Calculated properties

Task: estimate the HSE06 result for the (10-10) surface of Rb2AuCl [R-3m] (6.8 Å film).
Answer: computed direct band gap 1.848 eV